Mn in place of Ti at the (131) twin boundary in C54-phase TiSi2, areal solute density 2.74 atoms/nm², lattice parameters ordered a < b < c / LDA + Landauer transport (remark: the same calculation in r2SCAN missed its lab check on pure metals' clean boundaries; the functionals differ widely on the added resistance; what a magnetic solute adds depends strongly on the functional; the functionals differ on the solute's moment; may not be converged; its magnetic state is unsure) / specific resistance added to the clean boundary's: 0.44 fΩ m² / specific resistance: 2.38 fΩ m² / mean electron reflection probability: 59.7 % / Landauer conductance per area: 0.2507 ×10¹⁵ S/m²
Si-decorated Σ3 (111)[1-10] STGB of BCC W, interstitial segregant, 2.87 atoms/nm² of boundary / LAK + Landauer transport (remark: the same calculation in r2SCAN missed its lab check on pure metals' clean boundaries; may not be converged) / specific resistance added to the clean boundary's: -0.11 fΩ m² / specific resistance: 1.56 fΩ m² / mean electron reflection probability: 53.5 % / Landauer conductance per area: 0.3424 ×10¹⁵ S/m²
Mo at the Σ = 9 (114)[1-10] symmetric tilt grain boundary in fcc Rh, substitutional (Rh replaced), solute loading 3.26 atoms per nm² / r2SCAN + Landauer transport (remark: this method missed its lab check on pure metals' clean boundaries; may not be converged) / specific resistance added to the clean boundary's: 0.074 fΩ m² / specific resistance: 0.484 fΩ m² / mean electron reflection probability: 53.4 % / Landauer conductance per area: 1.103 ×10¹⁵ S/m²
Mg substituting for Ni at the (011) twin boundary in MnP-type NiSi, 1.51 solute atoms per nm² / LAK + Landauer transport (remark: the same calculation in r2SCAN missed its lab check on pure metals' clean boundaries; may not be converged) / specific resistance added to the clean boundary's: -0.11 fΩ m² / specific resistance: 1.78 fΩ m² / mean electron reflection probability: 49.9 % / Landauer conductance per area: 0.2801 ×10¹⁵ S/m²
Si at the Σ = 9 (114)[1-10] symmetric tilt grain boundary in fcc Cu, substitutional (Cu replaced), solute loading 0.92 atoms per nm² / r2SCAN + Landauer transport (remark: this method missed its lab check on pure metals' clean boundaries; a lower structure may exist; may not be converged) / specific resistance added to the clean boundary's: 0.041 fΩ m² / specific resistance: 0.159 fΩ m² / mean electron reflection probability: 15.2 % / Landauer conductance per area: 0.9594 ×10¹⁵ S/m²
O in the Σ = 5 (310) symmetric tilt boundary of fcc Ir, tilt axis [001], interstitial segregant, 1.07 atoms/nm² of boundary / LAK + Landauer transport (remark: the same calculation in r2SCAN missed its lab check on pure metals' clean boundaries; may not be converged) / specific resistance added to the clean boundary's: -0.035 fΩ m²
Ti-decorated Σ19 (331)[1-10] symmetric tilt GB in face-centred cubic Al, substitutional (Al replaced), solute loading 5.75 atoms per nm² / r2SCAN + Landauer transport (remark: this method missed its lab check on pure metals' clean boundaries; may not be converged) / specific resistance added to the clean boundary's: 0.698 fΩ m² / specific resistance: 1.07 fΩ m² / mean electron reflection probability: 59.5 % / Landauer conductance per area: 0.5555 ×10¹⁵ S/m²
Mo substituting for Ru at the Σ3 (111)[1-10] symmetric tilt grain boundary in CsCl-type RuAl, 3.24 solute atoms per nm² / LAK + Landauer transport (remark: the same calculation in r2SCAN missed its lab check on pure metals' clean boundaries; may not be converged) / specific resistance added to the clean boundary's: 0.9 fΩ m² / specific resistance: 2.43 fΩ m² / mean electron reflection probability: 77.1 % / Landauer conductance per area: 0.3174 ×10¹⁵ S/m²
Mo substituted for Cu at the (211) twin boundary of the θ phase CuAl2, segregant areal density 2.71 nm^-2 / PBEsol + Landauer transport (remark: the same calculation in r2SCAN missed its lab check on pure metals' clean boundaries; may include another fault beside the boundary; may not be converged) / specific resistance added to the clean boundary's: 0.251 fΩ m² / specific resistance: 1.12 fΩ m² / mean electron reflection probability: 52.4 % / Landauer conductance per area: 0.4691 ×10¹⁵ S/m²